DFT results

1. short-circuited Ru(0001)/ZrO2(111)/Ru(0001) capacitor with a polar Pca2_1 film, 10 cation planes thick, hcp Ru strained to fit the film, abrupt single-domain model, polarization counted from cubic fluorite, planes counted from the interface that the polarization points away from: r2SCAN+rVV10 (remark: not checked against measurements) polar cation–anion off-centring along the film normal in cation layer 1 0.16 Å, polar cation–anion off-centring along the film normal in cation layer 2 0.19 Å, polar cation–anion off-centring along the film normal in cation layer 3 0.18 Å, polar cation–anion off-centring along the film normal in cation layer 4 0.18 Å, polar cation–anion off-centring along the film normal in cation layer 5 0.18 Å, polar cation–anion off-centring along the film normal in cation layer 6 0.18 Å
2. Au(001)/P4mm-PbZr0.5Ti0.5O3(001)/Au(001) junction in short circuit, 17 cation planes thick, ending in PbO, ordered alloy, fcc Au strained to fit the film, abrupt single-domain model, planes counted from the interface that the polarization points away from: r2SCAN+rVV10 (remark: not checked against measurements) polar cation–anion off-centring along the film normal in cation layer 1 0.45 Å, polar cation–anion off-centring along the film normal in cation layer 2 0.27 Å, polar cation–anion off-centring along the film normal in cation layer 3 0.42 Å, polar cation–anion off-centring along the film normal in cation layer 4 0.31 Å, polar cation–anion off-centring along the film normal in cation layer 5 0.42 Å, polar cation–anion off-centring along the film normal in cation layer 6 0.31 Å
3. a shorted capacitor of wurtzite Al0.67Sc0.33N (0001) between Pt(111) electrodes, 8 cation planes thick, ordered alloy with zigzag chains of the rarer cation, fcc Pt strained to fit the film, abrupt single-domain model, with Ru in place of the metal of the electrode's first plane at its top interface, polarized toward the top interface, planes counted from the interface that the polarization points away from: r2SCAN+rVV10 (remark: not checked against measurements) polar cation–anion off-centring along the film normal in cation layer 1 0.43 Å, polar cation–anion off-centring along the film normal in cation layer 2 0.51 Å, polar cation–anion off-centring along the film normal in cation layer 3 0.51 Å, polar cation–anion off-centring along the film normal in cation layer 4 0.50 Å, polar cation–anion off-centring along the film normal in cation layer 5 0.50 Å, polar cation–anion off-centring along the film normal in cation layer 6 0.50 Å
4. a shorted capacitor of tetragonal (P4mm) PbTiO3 (001) between Cu(001) electrodes, 17 cation planes thick, ending in TiO2, fcc Cu strained to fit the film, abrupt single-domain model, planes counted from the interface that the polarization points away from: r2SCAN+rVV10 (remark: not checked against measurements; the electrode is strained by up to 8.7%) polar cation–anion off-centring along the film normal in cation layer 1 0.29 Å, polar cation–anion off-centring along the film normal in cation layer 2 0.28 Å, polar cation–anion off-centring along the film normal in cation layer 3 0.26 Å, polar cation–anion off-centring along the film normal in cation layer 4 0.31 Å, polar cation–anion off-centring along the film normal in cation layer 5 0.25 Å, polar cation–anion off-centring along the film normal in cation layer 6 0.31 Å
5. a shorted capacitor of wurtzite Al0.67Sc0.33N (0001) between Ti-ended TiN(111) electrodes, 8 cation planes thick, ordered alloy with zigzag chains of the rarer cation, rock-salt TiN strained to fit the film, single domain, with In in place of all the outermost cations at its top interface, polarized away from the top interface, planes counted from the interface that the polarization points away from: r2SCAN+rVV10 (remark: not checked against measurements; the electrode is strained by up to 5.6%; an interface reacted) polar cation–anion off-centring along the film normal in cation layer 1 2.21 Å, polar cation–anion off-centring along the film normal in cation layer 2 0.47 Å, polar cation–anion off-centring along the film normal in cation layer 3 0.49 Å, polar cation–anion off-centring along the film normal in cation layer 4 0.49 Å, polar cation–anion off-centring along the film normal in cation layer 5 0.50 Å, polar cation–anion off-centring along the film normal in cation layer 6 0.50 Å